| Formula | Space group | Theory | Phonon-assisted optical absorption coefficient just above the band gap [per cm] | Phonon-assisted optical absorption coefficient α at 0.2 eV above the band gap (T = 10 K) [per cm] |
|---|---|---|---|---|
| trigonal BeBiHSr | P3m1, trigonal | perturbation theory for phonon-assisted absorption (PBEsol, moved to HSE06's band edges) | 246.3 | 106.5 |